At the PBE0-D3(BJ)/SMD//B3LYP-D4 level, the aqueous cleavage of the Si-Si bond of Si(OH)-Si at a corner of a ten-atom cage cut from silicon and capped with H, as on a (111) face (a cluster model of silicon) by water (helped by H3PO4) (3 further explicit waters, etchant at 1 mol/L, associative path) (remark: this method missed its lab check; the change with temperature is unreliable) shows a log10(k_Eyring/s⁻¹) per bond at 80 °C with 1 mol/L etchant of -3.3 and a log10(k_Eyring/s⁻¹) per bond at 160 °C with 1 mol/L etchant of -2.2.
According to r2SCAN on r2SCAN+rVV10 geometries, a Si atom (in I3Si; bonded to 3 I, and to O of the surface) of reacted SiI4 (split into I3Si (on Hf and O) and I (on Hf)) on clean (-111) face of HfO2 in the monoclinic phase (0.76 nm⁻² coverage) (remark: other products may be lower) has an initial-state Bader charge of Si (no core hole) of 2.35 e, a QTAIM charge of Si in the presence of the core hole, including the hole's charge of 1.23 e and a Bader electrons gained by the adsorbate upon core-hole creation (overestimates the charge transfer) of 0.30.
At the PBEsol ΔSCF on r2SCAN+rVV10 geometries level, a surface Ta atom (bonded to H and 10 Ta, and to Si of the adsorbate; 0.1 Å above the adsorbate-free surface's top heavy atom; Ta-Ta 2.82 to 3.37 Å, Ta-adsorbate Si 2.84 Å) beside reacted SiH3(NiPr2) (split into C6H14NSi (on Ta) and 3 × H (on Ta)) on clean Ta(110) (0.81 nm⁻² coverage) (remark: its lab check passed, but had no case like this; other products may be lower) shows a Ta 4f7/2 core-level binding energy relative to E_F (calibrated against one experimental peak) of 22.15 eV and a tantalum 4f7/2 core-electron binding energy shift (ΔCEBE) from the same level in the substrate of 0.58 eV.
According to DFT (r2SCAN), an ordered alloy with C on 1 of 8 P sites in InP in F-43m (neutral In8P7C cell of symmetry F-43m, in shear on (111) along [11-2], other stresses relaxed) has a shear stress based on instantaneous area at a shear strain γ of 1.4% of 0.31 GPa, a shear stress based on instantaneous area at a shear strain γ of 3.5% of 0.77 GPa, a shear stress based on instantaneous area at a shear strain γ of 7% of 1.46 GPa, a shear stress based on instantaneous area at a shear strain γ of 10.5% of 2.09 GPa, a shear stress based on instantaneous area at a shear strain γ of 14% of 2.65 GPa and a shear stress based on instantaneous area at a shear strain γ of 17.5% of 3.12 GPa.
According to rev-vdW-DF2//r2SCAN+rVV10, the removal of one surface atom as AlBr3(g) on Br-for-OH exchanged AlN(10-10) at 6.5 per nm², with one OH on each top Al and one H on each top N before the exchange (in-plane supercell area: 0.93 nm2) (remark: not checked against measurements; an upper bound; the starting surface has a lower form) has a removal energy at the easiest site found, with any ligands taken from the surface of 4.17 eV.
At the DFT (r2SCAN) level, the bound S–vacancy pair, with the vacancy on the O site, in tetragonal ruthenium dioxide in P42/mnm (S coordination: 3 Ru + 1 O) (remark: not checked against measurements; run without spin, though r2SCAN would give the crystal moments) shows an E_b of interstitial S to the vacancy (no ZPE, E_b > 0 for attraction) of 4.46 eV and a ZPE-corrected binding energy of interstitial sulfur to the vacancy (positive for attraction) of 4.50 eV.
At the r2SCAN+rVV10 level, tetragonal (P42/nmc) HfO2 with Sc on 12.5% of the cation sites and W on 6.25% of the cation sites (stress-free, one quasi-random Hf26Sc4W2O64 cell) (remark: the tetragonal cell is distorted, and is tetragonal only on average; the atoms moved further after the cell was relaxed, which leaves some stress) shows an average effective coordination number of Sc of 6.8, a mean interatomic distance from Sc to its bonded neighbors of 2.177 Å, an average effective coordination number of Hf of 6.7, a mean interatomic distance from Hf to its bonded neighbors of 2.134 Å, an average effective coordination number of W of 5.1 and a mean interatomic distance from W to its bonded neighbors of 1.875 Å.
According to CCSD(T)//ωB97X-D3(BJ), the TiF3(CO)⁻ + F dissociation channel of electron attachment to an isolated TiF4(CO) molecule (remark: not checked against measurements) has a thermochemical reaction threshold ΔE(0 K) of 3.75 eV.
At the r2SCAN on r2SCAN+rVV10 geometries level, a surface Cu atom (bonded to 9 Cu, and to 2 C of the adsorbate; 0.1 Å above the adsorbate-free surface's top heavy atom; one of 2 alike) beside intact adsorbed C2H2 on clean Cu(111) (1.14 nm⁻² coverage) shows an initial-state Bader charge of Cu (no core hole) of 0.19 e and a QTAIM charge of Cu in the presence of the core hole, including the hole's charge of 0.67 e.
At the RPBE//rev-vdW-DF2 level, the reaction Co(iPr-amd)2* → Co(CH3CH(CH3)NC(CH3)NC(CH3)CH3)(iPr-amd)* + H* on Co/Si-terminated CoSi(100) precovered with 20.5 Co per nm² (1.56 nm² cell, iPr-amd: N,N'-diisopropylacetamidinate) (remark: may include the slab's own magnetism; may be bound too weakly, as this method favours another spin) shows an energy barrier for the surface reaction from the adsorbed initial state of 1.00 eV, a transition-state energy relative to the gas-phase reactant of 0.52 eV and a ΔΔE_TS (covered − clean, each vs. gas phase) of -0.07 eV.
At the r2SCAN-D4/SMD//B3LYP-D4 level, the aqueous cleavage of the In-O bond of [In(OH)3-OSi(OH)3]⁻ (a cluster model of a silicate of In) by H3PO4 (3 further explicit waters, etchant at 1 mol/L, an alternative to the lowest path found, a path on which the metal first binds the new group) (remark: this method missed its lab check; a structure keeps a stray imaginary mode; the metal has fewer neighbors than in many solids, so may react far more easily than its film; the metal may hold too few waters; ωB97M-V's barriers on metals are below measured ones; forms with a further bridge, which can be much lower, were left out) shows a largest free energy barrier at 25 °C measured from the reactants or any preceding minimum of 39.7 kJ mol⁻¹.
At the DFT (r2SCAN) level, a Zn atom (bonded to 4 O; 2.87 Å from the defect) at interstitial H (charge -1; as H on metal; nearest metals In at 1.8 Å, In at 2.2 Å, Ga at 2.7 Å, Zn at 2.8 Å and Ga at 2.9 Å) in amorphous indium gallium zinc oxide with an atomic ratio of In:Ga:Zn = 2:1:2 (remark: not checked against measurements; a learned potential made the glass; usually not the lowest form at this charge; without the cell's charged background, about 0.2 eV higher per unit of positive charge; with the core hole its sign may differ) shows a Zn 1s binding energy shift without final-state effects, relative to the Zn average in the defect-free film of -0.02 eV and an initial-state Zn 1s core-level binding energy shift relative to the same atom in the defect-free structure of -0.24 eV.